[WC] ferroelectric LiNbO₃, Pt_Li center, site fraction 1/14 (remark: doubtful: it includes the strain energy of another functional's geometry): substitution energy = 6.9 eV
[HSE06] NbRhSb (F-43m), (110)-oriented surface, d_slab = 4.3 Å: electron affinity = 4.2 eV
[MACE-MPA-0 (machine-learned potential)] Pb6SSe4Te (P1), neutral Te-on-Se antisite (site 4 of 4), 36-atom cell, from the pure elements: defect formation energy = 0.4 eV
[PET-OMat-S (machine-learned potential)] Cu₅NiSe₈ (F-43m): Poisson's ratio (Hill average) = 0.414, longitudinal speed of sound in a polycrystal = 4.065 km/s, transverse speed of sound in a polycrystal = 1.556 km/s, elastic Debye temperature = 196.1 K
[r2SCAN] Heusler TiCo₂Al, Cu_Ti center, with 12.5% copper: lattice constant a = 5.790 Å, mean distance from the doped site to its 8 nearest neighbours = 2.477 Å, change in volume per atom = -0.493 %
[LDA] Nb₃WMo₄ (P4/mmm): density of states within about 0.4 eV of the Fermi level = 0.585 states/eV per atom
[HSE06] Ti2WNi (P4/mmm), (110) surface, 4.4 Å film: computed band gap = 0.0 eV
[PBEsol] LaZn₄ (Cmcm), V_Zn⁰ center (site 3 of 3), 30-site supercell, μ_Zn at the Zn-rich limit: defect formation energy = 1.3 eV